DFT results

* amorphous HfO₂ with 6.7×10¹⁴ OH/cm², reaction [C4H9S]* + HfCp2Me2 → Me* + [C4H9S]Hf(C5H5)2Me (HfCp2Me2 = bis(cyclopentadienyl)dimethylhafnium) at a full inhibitor layer of butanethiol (bound by BuSH + OH* → C4H9S* + H2O; 3.3 per nm²), less one molecule per cell,, surface cell area 1.19 nm², p = 10 Pa: transition-state theory on r2SCAN+rVV10 (remark: not checked against measurements; an unconfirmed saddle; one patch of a glass that a learned potential made; with estimated vibrations) log10 of the rate constant from the adsorbed state in s⁻¹ at 250 °C 0.3
* clean TiN (100) facet, reaction Co(CO)3(NO) → Co(CO)3* + NO*, lateral cell area: 1.16 nm²: optB88-vdW//r2SCAN+rVV10 (remark: not checked against measurements) reaction energy with the products still adsorbed and the surface annealed, referenced to the separated reactants -2.57 eV